{"compound": "Tl3NbS4", "space_group": "I-43m", "system": "(110) surface plane", "method": "HSE06, with the vacuum from r²SCAN+rVV10", "ionisation energy (IE) of the most stable crystal face calculated with HSE06 [eV]": 5.80, "HSE06 electron affinity [eV]": 2.67}
{"compound": "KWO3", "space_group": "Pm-3m", "system": "(310) surface plane", "method": "r2SCAN meta-GGA", "surface energy per unit area [J/m²]": 1.19}
{"compound": "ThAuPb", "space_group": "F-43m", "method": "r2SCAN meta-GGA", "ρ [g/cm3]": 12.36, "formation energy ΔEcp relative to the most competing phases [meV per atom]": 75, "cohesive energy [eV atom⁻¹]": 4.61, "total density of states (TDOS) at EF [per eV per atom]": 0.76}
{"compound": "BaNiGe", "space_group": "Pnma", "method": "r2SCAN meta-GGA", "ρ [g/cm3]": 5.90, "formation energy ΔEcp relative to the most competing phases [meV per atom]": -40, "cohesive energy [eV atom⁻¹]": 4.07, "total density of states (TDOS) at EF [per eV per atom]": 0.65}
{"compound": "LaRuSi", "space_group": "P4/nmm", "method": "r²SCAN+rVV10", "ρ [g/cm3]": 6.98, "cohesive energy [eV atom⁻¹]": 6.08, "total density of states (TDOS) at EF [per eV per atom]": 0.731}
{"compound": "GdPd", "space_group": "Cmcm", "system": "(130) surface plane", "method": "PET-MAD (on structures that it relaxed, not DFT)", "dissociative adsorption barrier of gas-phase N2 (MLIP, on MLIP-relaxed structures) [eV]": 0.15, "dissociation barrier of adsorbed N2 (MLIP, on MLIP-relaxed structures) [eV]": 1.45}
{"compound": "Hf2Mo3C4", "space_group": "C2/m", "method": "DFT (PBEsol)", "magnetic moment [Bohr magnetons per atom]": 0.00}
{"compound": "LuAgTe2", "space_group": "P2/m", "method": "r²SCAN+rVV10", "ρ [g/cm3]": 7.38, "formation energy ΔEcp relative to the most competing phases [meV per atom]": 33, "cohesive energy [eV atom⁻¹]": 4.13, "observed": "LuAgTe2 (trigonal, CuScS2 type, P3m1): density 8.06 g/cm³ (X-ray)"}